Compound; Symmetry; Case; Functional; Remark; Electron work function [eV]
Ir; Fm-3m; (13 11 -1) surface, unreconstructed, vicinal to (110); DFT-PBEsol; not checked against measurements; 5.04
2 ML of pseudomorphic Zn on Cu(100); -; -; r2SCAN+rVV10; the added element's arrangement is assumed; 4.56